## BaZrSiO5 in C2/c, No. 15
DFT-r2SCAN results
distance between the nearest silicon and oxygen atoms: 1.65 Å
distance between the nearest zirconium and oxygen atoms: 2.00 Å
distance between the nearest barium and oxygen atoms: 2.51 Å